Calculated properties

Ba2Se3 (C2/m); HSE06; calculated minimum direct band gap 2.19 eV; calculated fundamental gap including spin–orbit effects 2.05 eV
Ca3Zr3WN8 (R-3m); HSE06; calculated minimum direct band gap 1.33 eV; calculated fundamental gap including spin–orbit effects 1.28 eV; calculated direct band gap with SOC 1.28 eV
RbRhAs2O7 (P-1); HSE06; calculated minimum direct band gap 3.38 eV; calculated fundamental gap including spin–orbit effects 3.34 eV
K2PbMgO4 (P2/m); r²SCAN; calculated minimum direct band gap 2.23 eV; calculated fundamental gap including spin–orbit effects 1.99 eV
Na6HgF8 (Fm-3m); HSE06; calculated minimum direct band gap 5.00 eV; calculated fundamental gap including spin–orbit effects 4.91 eV; calculated direct band gap with SOC 4.91 eV
La4NiO8 (Cmmm); HSE06; calculated minimum direct band gap 2.23 eV; calculated fundamental gap including spin–orbit effects 2.18 eV
ordered Cs0.625Rb0.375Br (R-3m); HSE06; calculated minimum direct band gap 5.50 eV; calculated fundamental gap including spin–orbit effects 5.33 eV; calculated direct band gap with SOC 5.33 eV
bromide sodalite Na4Al3Si3O12Br; HSE06; calculated minimum direct band gap 6.08 eV; calculated fundamental gap including spin–orbit effects 5.94 eV; calculated direct band gap with SOC 5.94 eV
dimagnesium tricarbide (C2/m); GW (G₀W₀@r2SCAN); calculated minimum direct band gap 3.59 eV; quasiparticle renormalization factor Z at the VBM 0.77; Z_CBM 0.80
K2MoBr5Cl (C2); HSE06; calculated minimum direct band gap 1.26 eV
AcAlV2O8 (P-3m1); HSE06; calculated minimum direct band gap 4.86 eV; calculated fundamental gap including spin–orbit effects 4.82 eV; calculated direct band gap with SOC 4.86 eV
C14H10Li2O6 (P2_1/c); r2SCAN+rVV10; calculated minimum direct band gap 1.31 eV
NaMoTeO6 (P-31c); r²SCAN; calculated minimum direct band gap 0.65 eV; calculated fundamental gap including spin–orbit effects 0.51 eV
BaAgTeCl (P4/nmm); HSE06; calculated minimum direct band gap 2.18 eV; calculated fundamental gap including spin–orbit effects 1.94 eV; calculated direct band gap with SOC 1.94 eV
CsRb2YF6 (C2/m); HSE06; calculated minimum direct band gap 8.11 eV; calculated fundamental gap including spin–orbit effects 7.98 eV
green phase Y-211; HSE06; calculated minimum direct band gap 3.78 eV